Relaxed structures from a DFT study of a free-standing (101) film of 8 cation layers cut from non-polar orthorhombic (Pbcn) HfO2; indexed on a 4.9 × 5.7 × 5.2 Å cell, with 2 H2O taken up on each face per 41 Å² cell

They can include metastable forms, forms that only their symmetry keeps from distorting, and reference structures, such as a clean host or a free molecule. Many lattices were held, and may come from another functional. Learned potentials proposed many of the starting structures, and made any amorphous part.

A film (8 H, 16 Hf and 36 O atoms), relaxed in r2SCAN+rVV10:
60
Lattice="5.7082 0 0 0 7.1478 0 0 0 31.9" pbc="T T F"
H 1.745 5.624 7.016
H 1.572 3.022 7.663
O 1.726 5.051 7.783
O 1.626 2.132 8.042
H 3.286 0.173 8.638
H 3.614 3.984 9.055
O 2.823 0.039 9.472
Hf 1.424 5.427 9.713
O 0.1 6.954 9.665
Hf 1.001 1.632 9.839
O 3.337 4.253 9.94
O 0.447 3.71 10.05
O 5.016 1.744 11.134
Hf 3.886 0.085 11.361
O 2.283 1.656 11.361
Hf 4.617 3.699 11.521
O 2.188 5.923 11.629
O 5.068 5.67 11.916
O 0.576 3.575 12.91
O 3.425 3.479 13.139
Hf 1.853 2.024 13.329
Hf 1.042 5.571 13.273
O 3.52 0.597 13.366
O 0.646 0.426 13.644
O 5.148 5.497 14.728
O 2.284 5.327 14.86
Hf 4.691 0.351 15.012
Hf 3.925 3.916 15.095
O 2.306 2.475 15.294
O 5.157 2.331 15.395
O 0.581 0.241 16.504
O 3.432 0.099 16.605
Hf 1.813 5.805 16.804
Hf 1.046 2.221 16.887
O 3.454 4.394 17.039
O 0.59 4.223 17.172
O 5.092 2.148 18.255
O 2.218 1.976 18.533
Hf 3.885 0.549 18.57
Hf 4.696 4.149 18.627
O 2.314 6.241 18.761
O 5.162 6.146 18.989
O 0.67 4.051 19.983
O 3.55 3.798 20.27
Hf 1.121 6.021 20.378
O 3.456 0.917 20.538
Hf 1.852 2.488 20.538
O 0.723 0.828 20.765
O 5.292 6.011 21.849
O 2.402 5.468 21.959
Hf 4.739 0.942 22.06
O 5.639 2.767 22.232
Hf 4.314 4.295 22.186
O 2.916 2.534 22.428
H 2.125 5.74 22.843
H 2.454 2.4 23.262
O 4.117 0.441 23.858
O 4.016 4.667 24.116
H 4.172 6.699 24.236
H 3.991 4.096 24.884

A film (8 H, 16 Hf and 36 O atoms), relaxed in r2SCAN+rVV10:
60
Lattice="5.7082 0 0 0 7.1478 0 0 0 31.7" pbc="T T F"
H 1.733 5.638 7.017
H 1.587 3.049 7.674
O 1.742 5.063 7.783
O 1.639 2.158 8.053
H 3.307 0.187 8.653
H 3.612 3.992 9.056
O 2.834 0.056 9.482
Hf 1.432 5.444 9.712
O 0.115 6.971 9.656
Hf 1.005 1.649 9.843
O 3.339 4.263 9.941
O 0.451 3.73 10.058
O 5.014 1.759 11.132
Hf 3.878 0.106 11.38
O 2.277 1.669 11.373
Hf 4.618 3.716 11.521
O 2.188 5.936 11.634
O 5.065 5.689 11.918
O 0.57 3.593 12.919
O 3.423 3.493 13.139
Hf 1.847 2.043 13.34
Hf 1.038 5.59 13.275
O 3.516 0.614 13.379
O 0.642 0.443 13.648
O 5.149 5.516 14.736
O 2.286 5.344 14.859
Hf 4.693 0.37 15.023
Hf 3.93 3.93 15.092
O 2.309 2.491 15.302
O 5.163 2.349 15.4
O 0.587 0.258 16.507
O 3.434 0.116 16.615
Hf 1.816 5.819 16.8
Hf 1.052 2.236 16.9
O 3.452 4.406 17.034
O 0.592 4.239 17.175
O 5.085 2.161 18.25
Hf 3.878 0.569 18.586
O 2.207 1.981 18.555
Hf 4.69 4.163 18.621
O 2.321 6.249 18.762
O 5.16 6.159 18.993
O 0.661 4.055 19.978
O 3.538 3.806 20.257
Hf 1.125 6.017 20.364
O 3.475 0.94 20.562
Hf 1.851 2.506 20.574
O 0.744 0.822 20.766
O 2.397 5.449 21.945
O 5.293 6.022 21.851
Hf 4.79 0.948 22.063
O 5.699 2.764 22.189
Hf 4.341 4.298 22.167
O 2.957 2.52 22.459
H 2.085 5.634 22.839
H 2.488 2.58 23.3
O 4.428 0.431 23.958
O 3.975 4.576 24.081
H 4.127 5.473 24.414
H 4.272 1.04 24.683
